| crystal | case | functional | remark | result |
|---|---|---|---|---|
| OH-terminated a-WO3 (4.1 OH/nm²) as a model for tungsten native oxide | reaction C6H11O* + H2 → C6H12O + H* at a full inhibitor layer of 3-hexyne (bound by hexyne + H* → C6H11*; 2.7 per nm²), 1.46 nm² supercell | optB88-vdW//r2SCAN+rVV10 | r2SCAN+rVV10 missed its lab check on layers' densities and losses; one patch of a glass that a learned potential made | barrier height measured from the adsorbed state 2.36 eV; transition-state energy referenced to the reactants at infinite separation 2.28 eV; final-state energy with products adsorbed, relative to reactants at infinite separation 1.15 eV; reaction energy between isolated reactants and isolated products 1.84 eV; byproduct desorption energy, E_des 0.69 eV |
| 4H-SiC(0001) surface with one OH group bonded to each topmost Si | reaction O-H* + Ru(dmbd)(CO)3 → O-Ru(CO)3(dmbd·H)* (Ru(dmbd)(CO)3 = tricarbonyl(2,3-dimethylbutadiene)ruthenium), 0.98 nm² supercell | r2SCAN+rVV10 | this method missed its lab check on barriers; on the hexagonally stacked one of this polytype's two terraces | barrier height measured from the adsorbed state 2.07 eV; transition-state energy referenced to the reactants at infinite separation 1.44 eV |
| amorphous Si3N4 with 4.3 NH2 and 4.3 NH per nm² | reaction Ir(MeCp)(chd) → Ir(MeCp)* + chd (Ir(MeCp)(chd) = (1,3-cyclohexadiene)(methylcyclopentadienyl)iridium), 1.16 nm² cell | rev-vdW-DF2//r2SCAN+rVV10 | r2SCAN+rVV10 missed its lab check on barriers; a higher saddle may lie on the way; a lower path may exist; its edge-sharing tetrahedra may be unusually reactive; one patch of a glass that a learned potential made; the saddle covers only part of the step; the slab has a lower form | barrier height measured from the adsorbed state 2.99 eV; transition-state energy referenced to the reactants at infinite separation 2.18 eV |
| clean (100) surface of TiN | reaction Y(MeCp)3 → C18H20Y* + H* (by C-H scission, on the surface's metal atoms; Y(MeCp)3 = tris(methylcyclopentadienyl)yttrium), 1.16 nm² supercell | r2SCAN+rVV10 | this method missed its lab check on barriers | barrier height measured from the adsorbed state 1.07 eV; transition-state energy referenced to the reactants at infinite separation -0.07 eV |
| clean Pt(111) surface | reaction C2H3O2* + H2O → AcOH + OH* at a full inhibitor layer of acetic acid (bound by AcOH → C2H3O2* + ½ H2; 7.2 per nm²), 1.67 nm² supercell | optB88-vdW//r2SCAN+rVV10 | r2SCAN+rVV10 missed its lab check on layers' densities and losses; a higher saddle may lie on the way; includes a rearrangement of the surface | barrier height measured from the adsorbed state 0.72 eV |
| dried amorphous SiO2, with strained, exposed Si and 1.4 free OH per nm² | reaction C6H6N* + H2 → aniline + H* at a full inhibitor layer of aniline (bound by aniline → C6H6N* + H*; 1.4 per nm²), 1.45 nm² cell | optB88-vdW//r2SCAN+rVV10 | r2SCAN+rVV10 missed its lab check on layers' densities and losses; a higher saddle may lie on the way; a lower path may exist; one patch of a glass that a learned potential made; the slab has a lower form | barrier height measured from the adsorbed state 2.40 eV; transition-state energy referenced to the reactants at infinite separation 2.30 eV |
| amorphous Al2O3 bearing 7.2 fluorine atoms per square nanometer | reaction Hf(NEtMe)4 → Hf(NEtMe)3* + NEtMe* (Hf(NEtMe)4 = tetrakis(ethylmethylamido)hafnium), 2.22 nm² supercell | HSE06-D3(BJ)//r2SCAN+rVV10 | r2SCAN+rVV10 missed its lab check on barriers; includes a rearrangement of the surface; one patch of a glass that a learned potential made; the slab has a lower form | barrier height measured from the adsorbed state 0.79 eV |
| (110) face of molybdenum with a half monolayer of atomic oxygen adsorbed in threefold hollow positions (2×1 periodicity) | reaction C4H9S* → C4H9* + S* at a full inhibitor layer of butanethiol (bound by BuSH → C4H9S* + ½ H2; 5.0 per nm²), 1.82 nm² supercell | rev-vdW-DF2//r2SCAN+rVV10 | r2SCAN+rVV10 missed its lab check on layers' densities and losses | reaction barrier 0.94 eV |
| clean Co(0001) surface | reaction Hf(NEtMe)4 → Hf(NEtMe)3* + NEtMe* (Hf(NEtMe)4 = tetrakis(ethylmethylamido)hafnium), 1.47 nm² supercell | optB88-vdW//r2SCAN+rVV10 | r2SCAN+rVV10 missed its lab check on barriers; from a constrained structure, not a true saddle | barrier height measured from the adsorbed state 0.30 eV; transition-state energy referenced to the reactants at infinite separation -1.98 eV |
| bare NiAl(110) | reaction Hf(OtBu)4 → C16H35HfO4* + H* (by C-H scission; Hf(OtBu)4 = tetrakis(tert-butoxo)hafnium), 0.92 nm² cell | optB88-vdW//r2SCAN+rVV10 | r2SCAN+rVV10 missed its lab check on barriers; crowded by its periodic images | barrier height measured from the adsorbed state 1.12 eV; transition-state energy referenced to the reactants at infinite separation -0.98 eV |
| bare W(110) | reaction C6H6N* + H2O → aniline + OH* at a full inhibitor layer of aniline (bound by aniline → C6H6N* + ½ H2; 2.7 per nm²), 1.48 nm² cell | RPBE//r2SCAN+rVV10 | r2SCAN+rVV10 missed its lab check on layers' densities and losses | barrier height measured from the adsorbed state 0.79 eV; transition-state energy referenced to the reactants at infinite separation 0.69 eV; final-state energy with products adsorbed, relative to reactants at infinite separation -0.25 eV; reaction energy between isolated reactants and isolated products -0.19 eV; byproduct desorption energy, E_des 0.06 eV |
| surface product of Mo(NMe2)4 + O-H* → O-Mo(NMe2)3* + NHMe2 on a-TiO2 with 4.1 OH sites per square nanometer | reaction Mo(NMe2)3* + H2 → MoH(NMe2)2* + HNMe2, 1.46 nm² supercell | optB88-vdW//r2SCAN+rVV10 | not checked against measurements; a lower path may exist; one patch of a glass that a learned potential made; the precursor's own reaction is doubtful | barrier height measured from the adsorbed state 0.88 eV; transition-state energy referenced to the reactants at infinite separation 0.81 eV |